Calculated properties

ZrSi (Cmcm) (0.2 at.% excess Zr) was studied in RPBE + dilute-defect thermodynamics (remark: the same calculation in r2SCAN missed its lab check on diffusion in compounds; a lower path may exist), where its effective activation energy at 300 °C of diffusion by the Zr vacancy, formation plus migration (along c) equals 7.07 eV, its effective activation energy at 300 °C of diffusion by the Si antisite-vacancy pair, formation plus migration (along c) equals 12.79 eV and its effective activation energy at 300 °C of diffusion by the Zr interstitial, formation plus migration (along c) equals 7.18 eV.

Within PBEsol + dilute-defect thermodynamics, ZrSi2 (Cmcm) (Zr-rich by 0.2 at.%) (remark: the same calculation in r2SCAN missed its lab check on diffusion in compounds; a lower path may exist) is found to have an effective activation energy at 300 °C of diffusion by the Zr vacancy, formation plus migration (along a) of 8.53 eV, an effective activation energy at 300 °C of diffusion by the Si antisite-vacancy pair, formation plus migration (along a) of 11.50 eV, an effective activation energy at 300 °C of diffusion by the Zr antisite-vacancy pair, formation plus migration (along a) of 2.26 eV, an effective activation energy at 300 °C of diffusion by the divacancy, formation plus migration (along a) of 5.99 eV and an effective activation energy at 300 °C of diffusion by the Zr interstitial, formation plus migration (along a) of 4.63 eV.

Within PBEsol + dilute-defect thermodynamics, Zr4Al3 (P6/mmm) (Zr-rich by 0.2 at.%) (remark: the same calculation in r2SCAN missed its lab check on diffusion in compounds) is found to have an effective activation energy at 300 °C of diffusion by the Zr vacancy, formation plus migration (along c) of 3.12 eV.